DFT results

crystal, case, method, remark, result
a-InGaZnO4 at a low density of 5.53 g/cm³, "Ga atom (with a share of the trapped electrons; neighbours O at 1.86, 1.87 and 1.94 Å; nearest metal In at 2.76 Å; 1.69 Å from the defect) at an O vacancy (charge 0; the missing O was bonded to 2 In and 2 Ga; nearest metals Ga at 1.7 Å, In at 1.8 Å, In at 2.4 Å, Ga at 2.5 Å and In at 3.3 Å)", LAK on r2SCAN geometries, such values missed their lab check; a learned potential made the glass, quadrupole interaction constant C_Q of the ⁷¹Ga nucleus -14.7 MHz; asymmetry parameter η of the electric field gradient tensor 0.82
Ga2O3 in the amorphous state, "Ga atom (bonded to 5 O; 3.79 Å from the defect) at an O vacancy holding two H (charge +2; as one H on metal and a hydroxyl; the missing O was bonded to 4 Ga; nearest metals Ga at 1.8 Å, Ga at 2.1 Å, Ga at 2.2 Å, Ga at 2.4 Å and Ga at 3.3 Å)", LAK on r2SCAN geometries, such values missed their lab check; a learned potential made the glass, quadrupole interaction constant C_Q of the ⁷¹Ga nucleus 16.5 MHz